cyclo[CCCCHCH(O)CH](ads) + O(ads) → cyclo[CCCCCH(O)CH](ads) + OH(ads) on Mo(110) was studied in rev-vdW-DF2 (remark: this method missed its lab check), where its activation barrier with respect to the separately adsorbed reactants equals 1.71 eV.

the surface reaction HI* + Cl* → HCl* + I* on the Rh(111) surface was studied in r2SCAN+rVV10//rev-vdW-DF2 (remark: the same calculation in rev-vdW-DF2 missed its lab check; the slab's lower magnetic state isn't used), where its activation barrier with respect to the separately adsorbed reactants equals 0.03 eV.

Within r2SCAN+rVV10//rev-vdW-DF2, acac* + O* → CH3C(O)CHC(CH2)O* + OH* on the Ru(10-15) surface (acac: acetylacetonate) (remark: the same calculation in rev-vdW-DF2 missed its lab check) is found to have an activation barrier with respect to the separately adsorbed reactants of 1.46 eV.